Simulation summary

PET-OMAD-S (machine-learned potential) predicts that In4AlP4Sb in Imm2, orthorhombic has a ΘD (elastic) of 271.0 K. HISS predicts that Mg2BiSbO6 in R-3, rhombohedral has a ΘD (elastic) of 539.0 K. PET-MAD-S 1.6 (machine-learned potential) predicts that InGaScAsS3 in Cm has a ΘD (elastic) of 212.6 K. vdW-DF2 predicts that BaMg3O4 in Pm-3m has a ΘD (elastic) of 546.5 K. GGA-PBEsol gives Li2SnGeSe3S in Cm, monoclinic a ΘD (elastic) of 215.0 K. r²SCAN gives IrPd in P-6m2, hexagonal a ΘD (elastic) of 294.3 K. GGA-PBEsol predicts that TiNbCN in Pmma has a ΘD (elastic) of 722.9 K. EAM (force field) predicts that Ta2Pd in I4/mcm, tetragonal has a ΘD (elastic) of 262.1 K. GGA-PBEsol predicts that KNaS in P63/mmc, hexagonal has a ΘD (elastic) of 299.6 K. PET-MAD-S 1.6 (machine-learned potential) gives WTiZrSnS8 in P-1, triclinic a ΘD (elastic) of 286.1 K. GGA-PBEsol gives K2CaCl4 in C2/m, monoclinic a ΘD (elastic) of 227.6 K and a mh* (harmonic average over directions) of 1.626 m₀. GAM gives Mg2Cd4SeTe5 in P3m1, trigonal a ΘD (elastic) of 170.1 K. GGA-PBEsol gives V5Si in Cmmm, orthorhombic a ΘD (elastic) of 458.4 K. optB88-vdW gives HfTeH2 in R3m, rhombohedral a ΘD (elastic) of 351.1 K. GGA-PBEsol gives Cu2GeS3 in Cmc21 a ΘD (elastic) of 359.5 K. Experiment gives Cu2GeS3 (Cc) a Debye temperature of 254 K (300 K). GGA-PBEsol gives SrNiH6 in R-3m, rhombohedral a ΘD (elastic) of 429.7 K. GGA-PBEsol gives YTl2BiS4 in P2/m, monoclinic a ΘD (elastic) of 222.4 K. MACE-MPA-0 (machine-learned potential) predicts that HfPtSi in P-62m, hexagonal has a ΘD (elastic) of 302.6 K. GGA-PBEsol predicts that Ti3W5 in C2, monoclinic has a ΘD (elastic) of 323.7 K. SevenNet-0+D3(BJ) (machine-learned potential) predicts that InPO4 in I-4, tetragonal has a ΘD (elastic) of 216.5 K. PET-OMAD-S (machine-learned potential) gives In5AlP6 in Pmm2, orthorhombic a ΘD (elastic) of 307.0 K. GGA-PBEsol gives Ge3C in P-3m1, trigonal a ΘD (elastic) of 380.7 K. GGA-PBEsol predicts that Sr2AuAs in R-3m, rhombohedral has a ΘD (elastic) of 171.9 K and a mh* (harmonic average over directions) of 0.384 m₀. GGA-PBEsol predicts that Ag2PAsO6 in P-1, triclinic has a ΘD (elastic) of 341.6 K.